Simulation summary

When the gas-phase dissociative ionization e⁻ + Co(C2Me2)(CO)2(NO) → Co(C2Me2)(CO)2 + NO⁺ + 2 e⁻ (C2Me2: 2-butyne) is calculated with ωB97M-V//ωB97X-D3(BJ) (remark: not checked against measurements; spin-contaminated), the thermochemical onset at 0 K is 10.18 eV.

We ran PBE0-D3(BJ)//ωB97X-D3(BJ) on the product-side complex on the gas-phase ligand-exchange pathway from Mo(CH3)2F4 + Al(CH3)3 to Mo(CH3)3F3 + Al(CH3)2F (singlet) (remark: not checked against measurements) and found that its ΔH_298 with respect to the isolated reactants is -195.0 kJ/mol.